{"formula": "CdZn4S5", "sg": "R3m", "xc": "GGA-PBEsol", "lattice constant a [Å]": 3.842, "lattice constant c [Å]": 47.48, "density [g/cm³]": 4.386, "mean distance to the nearest neighbour [Å]": 2.333, "shortest distance between two atoms [Å]": 2.308}
{"formula": "Cu1 O6 Sn5", "sg": "P4mm, tetragonal", "case": "substitutional N on the O site (N_O) (site 1 of 3), dopant: N, 8.33%", "xc": "rev-vdW-DF2", "lattice constant a [Å]": 3.833, "lattice constant c [Å]": 13.71, "mean distance from the doped site to its 2 nearest neighbours [Å]": 1.920, "change in volume per atom [%]": -1.972}
{"formula": "As1 P1 Pd1", "sg": "Cc, monoclinic", "xc": "DFT-LDA", "lattice constant a [Å]": 6.837, "lattice constant b [Å]": 5.989, "lattice constant c [Å]": 5.983, "β of the conventional cell [°]": 121.3}
{"formula": "Cl2 Cs1 Rb1", "sg": "P4/mmm, tetragonal", "case": "substitutional Se on the Cl site (Se_Cl) (next to 4 Cs and 2 Rb), 1 out of 16", "xc": "GGA-PBEsol", "lattice constant a [Å]": 4.770, "lattice constant c [Å]": 6.756, "mean distance from the doped site to its 6 nearest neighbours [Å]": 3.445, "change in volume per atom [%]": 0.803}
{"formula": "Cd3 S2 Se1", "sg": "P3m1, trigonal", "xc": "GGA-PBE", "lattice constant a [Å]": 4.256, "lattice constant c [Å]": 10.44, "density [g/cm³]": 4.871, "mean distance to the nearest neighbour [Å]": 2.586, "shortest distance between two atoms [Å]": 2.565}
{"formula": "Ni4AuCuSn2", "sg": "R-3m", "case": "Fe substituting for Ni (next to 3 Au, 1 Cu, 6 Ni and 4 Sn), 1 in 16", "xc": "GGA-PBEsol", "lattice constant a [Å]": 4.235, "lattice constant c [Å]": 21.00, "mean distance from the doped site to its 14 nearest neighbours [Å]": 2.804, "change in volume per atom [%]": 0.355}
{"formula": "Cu₂ZnGeSe₄ (CZGeSe)", "sg": "I-4, tetragonal", "case": "substitutional Ag on the Cu site (Ag_Cu) (site 1 of 2), 1 out of 8", "xc": "DFT-LDA", "lattice constant a [Å]": 5.549, "lattice constant c [Å]": 10.92, "mean distance from the doped site to its 4 nearest neighbours [Å]": 2.526, "change in volume per atom [%]": 1.532}
{"formula": "Mo1 S4 W1", "sg": "P-6m2, hexagonal", "case": "substitutional Sb on the W site (Sb_W), 1 out of 4", "xc": "PBE+D3(BJ)", "lattice constant a [Å]": 3.235, "lattice constant c [Å]": 11.95, "mean distance from the doped site to its 6 nearest neighbours [Å]": 2.530, "change in volume per atom [%]": 4.045}